| Formula | System | Method | Remark | Result |
|---|---|---|---|---|
| clean AlN(10-10) slab | surface N atom (bonded to 3 Al, and to Ti of the adsorbate; 0.2 Å above the adsorbate-free surface's top heavy atom) beside the adsorbed product of the step Ti(NMe2)4 → Ti(NMe2)3* + NMe2*, coverage 1.08 per nm² | HSE06 ΔSCF on r²SCAN+rVV10 geometries | its lab check passed, but had no case like this; the product may have lower forms | N 1s core-level binding energy (CLBE, from the surface's pre-adsorption vacuum level, aligned to one measured peak) 401.50 eV; ΔEB(N 1s) relative to the substrate line 0.38 eV |
| bare MgO(100) | N atom (bonded to 2 C and Sn) of intact adsorbed Sn(NMe2)4, coverage 0.71 per nm² | r²SCAN ΔSCF on r²SCAN+rVV10 geometries | its lab check passed, but had no case like this | N 1s core-level binding energy (CLBE, from the surface's pre-adsorption vacuum level, aligned to one measured peak) 402.15 eV |